Calculations on CaTaNO2 (space group No. 140) with MACE-MPA-0 (machine-learned potential) yield a lowest optical-branch frequency at the BZ center (negative for an imaginary mode) of -205.9 cm-1.

Calculations on TiMn2Pt3 (space group Cmmm) with PBEsol (remark: not the ground state) yield a lowest optical-branch frequency at the BZ center (negative for an imaginary mode) of 74.93 cm-1.